TaWPd6 (space group Pmm2) by r2SCAN => DOS at EF with SOC 0.52 per eV per atom
Ga10PtSr2 (space group I4/mmm) by r2SCAN => DOS at EF with SOC 0.27 per eV per atom
IrCr2N (space group R3m) by r2SCAN => DOS at EF with SOC 0.48 per eV per atom, cohesive energy Ec including the spin-orbit interaction 4.98 eV per atom
SnCu2S3 (space group Imm2) by r2SCAN => DOS at EF with SOC 0.014 per eV per atom
Ra2EuRhO6 (space group Fm-3m) by r2SCAN => DOS at EF with SOC 0.31 per eV per atom
PaCuGeO (space group P4/nmm) by r2SCAN => DOS at EF with SOC 0.20 per eV per atom
AuBa2As2 (space group C2/m) by r²SCAN+rVV10 => DOS at EF with SOC 0.04 per eV per atom
Ir4InTe8 (space group F-43m) by r²SCAN+rVV10 => DOS at EF with SOC 0.44 per eV per atom
SrPtIn4 (space group Pmma) by r2SCAN => DOS at EF with SOC 0.35 per eV per atom
BiIn3Mg4 (space group Pmma) by r2SCAN => DOS at EF with SOC 0.41 per eV per atom
Al5Pt4La2 (space group Fmmm) by r2SCAN => DOS at EF with SOC 0.35 per eV per atom, cohesive energy Ec including the spin-orbit interaction 5.27 eV per atom
BiAg3Mg4 (space group R-3m) by r2SCAN => DOS at EF with SOC 0.28 per eV per atom
Fe4VTa5 (space group P4/mmm) by r2SCAN => DOS at EF with SOC 0.71 per eV per atom, cohesive energy Ec including the spin-orbit interaction 6.12 eV per atom
Ca2Pt3Zn (space group R-3m) by r2SCAN => DOS at EF with SOC 0.29 per eV per atom, cohesive energy Ec including the spin-orbit interaction 4.47 eV per atom
Sc3PtGa3Ge2 (space group P-62m) by r2SCAN => DOS at EF with SOC 0.51 per eV per atom
NbHfCAs (space group P-3m1) by r2SCAN => DOS at EF with SOC 0.16 per eV per atom